Cu2MoSe4 (I-42m), sheet, 4-layer
functional: optB86b-vdW
conduction band minimum below the vacuum level: 4.46 eV

Pt4Cu5Al (P-1), (001) face, 11.5 Å thin film
functional: HSEsol
work function φ: 5.11 eV

RhPt4, (110) film, approximately 9 Å thick, {210} in cubic notation, with palladium replacing the outermost platinum
functional: PBEsol+DMFT
long-time d-shell moment in the paramagnet (maximum over sites): 0.254 μB
largest unscreened (instantaneous) d-shell local moment: 1.300 μB
quasiparticle mass renormalization: 1.117

CsCl-type PdIn, Na dopant on an In site, 1 out of 16
functional: BEEF-vdW
density of electronic states g(E) within roughly 0.4 eV on either side of the Fermi level: 0.383 states/eV per atom